[DFT (r2SCAN)] Cd2ZnSe3 in Cc, #9: average distance d_avg from Cd to the 4 nearest atoms = 2.652 Å